Calculated properties

Zr-Ru-Ga compound Zr$_3$Ru$_4$Ga (P4/mmm), neutral antisite Ga on the Zr sublattice (GaZr) (8-fold site), supercell size: 32 atoms
functional: PBEsol
density of states N(E) averaged over approximately E$_F$ ± 0.4 eV: 0.379 states/eV per atom

Ni$_3$Sb (nickel antimonide) (Pm$\bar{3}$n), neutral vacant Sb site (VSb), supercell size: 32 atoms
functional: HSE06
remark: doubtful: the average over energy may be far from the value at the Fermi level itself, and can even change the other way
density of states N(E) averaged over approximately E$_F$ ± 0.4 eV: 0.627 states/eV per atom

Ti$_8$N$_4$O (P$\bar{4}$m2), neutral interstitial N (N$_{\mathrm{i}}$), supercell size: 26 atoms
functional: LDA
density of states N(E) averaged over approximately E$_F$ ± 0.4 eV: 0.569 states/eV per atom

Ca2Pt3CuGa4 (P-4m2), neutral Ga-on-Pt antisite (4-fold site), 30-atom cell
functional: r²SCAN
density of states N(E) averaged over approximately E$_F$ ± 0.4 eV: 0.428 states/eV per atom

Ti5TaCo6 (Cmmm)
functional: r²SCAN+rVV10
density of states N(E) averaged over approximately E$_F$ ± 0.4 eV: 0.673 states/eV per atom
spin polarization ratio near the Fermi energy: 69.16 %
largest local spin magnetic moment μ$_{spin}$: 1.434 μB

FeCoP4 (P2/m)
functional: r²SCAN
density of states N(E) averaged over approximately E$_F$ ± 0.4 eV: 0.228 states/eV per atom
spin polarization ratio near the Fermi energy: 10.78 %
largest local spin magnetic moment μ$_{spin}$: 0.476 μB

Ta-Pt-Cu compound TaPtCu$_4$ (F$\bar{4}$3m), Pd on the Cu site (PdCu), 1 in every 16 substituted
functional: AM05
density of states N(E) averaged over approximately E$_F$ ± 0.4 eV: 0.458 states/eV per atom

Mg-Rh-Au compound Mg$_2$RhAu (Fm$\bar{3}$m), neutral vacant Au site (VAu), supercell size: 32 atoms
functional: HISS
density of states N(E) averaged over approximately E$_F$ ± 0.4 eV: 0.289 states/eV per atom

Ba-Cu-Zn-Sn compound Ba$_2$CuZn$_3$Sn$_4$ (C222), Al on the Sn site (AlSn) (site 1 of 3), 1 in every 12 substituted
functional: BEEF-vdW
remark: doubtful
density of states N(E) averaged over approximately E$_F$ ± 0.4 eV: 0.333 states/eV per atom

Zr$_5$SnGe$_2$ (zirconium tin germanide) (Fmmm), Al on the Sn site (AlSn), 1 in every 4 substituted
functional: r²SCAN
density of states N(E) averaged over approximately E$_F$ ± 0.4 eV: 0.925 states/eV per atom

NbCoSi (P-62m)
functional: optB88-vdW
density of states N(E) averaged over approximately E$_F$ ± 0.4 eV: 0.872 states/eV per atom

K2NaCdF6 (I4/m)
functional: r²SCAN
remark: doubtful: the average over energy may be far from the value at the Fermi level itself, and can even change the other way
density of states N(E) averaged over approximately E$_F$ ± 0.4 eV: 0.537 states/eV per atom

W-Co-Ni compound WCo$_2$Ni (P4/mmm)
functional: WC
density of states N(E) averaged over approximately E$_F$ ± 0.4 eV: 0.839 states/eV per atom

ordered BaMg$_{0.75}$Zn$_{0.25}$ (P4/mmm), In on the Zn site (InZn), 1 in every 4 substituted
functional: PBEsol
density of states N(E) averaged over approximately E$_F$ ± 0.4 eV: 0.916 states/eV per atom

Ca$_3$Ga$_3$Si (calcium gallium silicide) (P$\bar{1}$)
functional: PBEsol
density of states N(E) averaged over approximately E$_F$ ± 0.4 eV: 0.521 states/eV per atom

ScPd$_5$Si (scandium palladium silicide) (P4/mmm), neutral vacant Pd site (VPd) (12-fold site), supercell size: 28 atoms
functional: r²SCAN
density of states N(E) averaged over approximately E$_F$ ± 0.4 eV: 0.203 states/eV per atom

Cs$_2$Lu$_2$Bi$_2$S (cesium lutetium bismuth sulfide) (I4/mmm), neutral vacant Cs site (VCs), supercell size: 35 atoms
functional: r²SCAN
density of states N(E) averaged over approximately E$_F$ ± 0.4 eV: 0.292 states/eV per atom

Pd-Bi compound Pd$_3$Bi (Pmma)
functional: r²SCAN
density of states N(E) averaged over approximately E$_F$ ± 0.4 eV: 0.486 states/eV per atom

Y6Sb5Se (C2/m)
functional: HSEsol
density of states N(E) averaged over approximately E$_F$ ± 0.4 eV: 0.185 states/eV per atom

Nb-Mo-Pt-Al compound Nb$_3$Mo$_3$PtAl (R3), Pb on the Al site (PbAl), 1 in every 4 substituted
functional: rev-vdW-DF2
density of states N(E) averaged over approximately E$_F$ ± 0.4 eV: 1.024 states/eV per atom

HfFeCo4 (F-43m), Au substituting for Co, 1 in 16
functional: PBEsol
density of states N(E) averaged over approximately E$_F$ ± 0.4 eV: 1.214 states/eV per atom
spin polarization ratio near the Fermi energy: -60.99 %
total magnetic moment per cell: 28.47 μB
largest local spin magnetic moment μ$_{spin}$: 2.788 μB

In2AlBSb4 (P1), neutral In vacancy (site 1 of 2), 32-atom cell
functional: r²SCAN+SOC
density of states N(E) averaged over approximately E$_F$ ± 0.4 eV: 0.232 states/eV per atom

Al5Ge (Cmmm), neutral Ge-on-Al antisite (site 3 of 3), 36-atom cell
functional: LDA
density of states N(E) averaged over approximately E$_F$ ± 0.4 eV: 0.404 states/eV per atom

rhombohedral perovskite LaCuO$_3$, Ba on the La site (BaLa), 1 in every 8 substituted
functional: r²SCAN+SOC
density of states N(E) averaged over approximately E$_F$ ± 0.4 eV: 0.218 states/eV per atom